ordered In₀.₅Ga₀.₅As (Cmmm)
functional: r2SCAN
formation energy: -0.3 eV/atom

Nb-Au compound Nb₃Au₂ (I4/mmm), Ru on the Au site (Ru(Au)), substitution level 1/10
functional: r2SCAN
near-Fermi-level density of states (DOS, window half-width ≈ 0.4 eV): 0.670 states/eV per atom

Mg3Cu8Zn (Cm), neutral Cu vacancy (site 5 of 6), 36-atom cell, from the pure elements
functional: PBEsol
E_f: 1.1 eV

LuB₂C (Pbam), neutral C-on-B antisite defect (C(B)) (next to 2 B and 1 C), 32-atom simulation cell, with respect to the elemental phases
functional: PET-OMat-S (machine-learned potential)
E_f: 1.2 eV

TaWS₃Se, neutral S vacancy (V(S)) (site 2 of 3) in a sheet, 36-atom simulation cell, with respect to the elemental phases
functional: HSE06
remark: doubtful: it includes the strain energy of another functional's geometry
E_f: 2.9 eV

MgTa₂N₄ (magnesium tantalum nitride) (Cmcm), neutral Ta vacancy (V(Ta)), 42-atom simulation cell
functional: PBEsol0
remark: doubtful
calculated largest energy gap near the Fermi level: 0.597 eV
calculated HOMO-LUMO gap: 0.597 eV
total spin moment per cell: 1 μ_B

TlSe-type In₀.₅Ga₀.₅Te, Si on the Ga site (Si(Ga)), substitution level 1/8
functional: OFR2
remark: doubtful: it includes the strain energy of another functional's geometry
energy of substitution: 1.2 eV

TaNb₂MoGe₈ (tantalum niobium molybdenum germanide) (Pm), neutral Ge vacancy (V(Ge)) (site 6 of 8), 24-atom simulation cell
functional: r2SCAN
near-Fermi-level density of states (DOS, window half-width ≈ 0.4 eV): 0.497 states/eV per atom

Bi2S3O12 (C2/c), As substituting for Bi, 1 in 4
functional: r2SCAN
remark: doubtful: the result may have an error that comes from the set-up or the analysis
average of the 9 shortest interatomic distances from the doping site: 2.556 Å

Sc-Co-Cu-In compound ScCoCuIn (F4̄3m), (110) surface plane, 4.4-Å-thick slab
functional: N12
remark: doubtful: it includes the strain energy of another functional's geometry
γ_surf: 1.3 J/m2

Zr-Ag-Zn compound Zr₄AgZn (P4/mmm), neutral Zn-on-Zr antisite defect (Zn(Zr)) (13-fold site), 24-atom simulation cell
functional: BEEF-vdW
near-Fermi-level density of states (DOS, window half-width ≈ 0.4 eV): 0.782 states/eV per atom

Sr-Rh-Zn compound SrRhZn (P4/nmm), (100) surface plane, 6.7-Å-thick slab
functional: PBEsol
γ_surf: 0.9 J/m2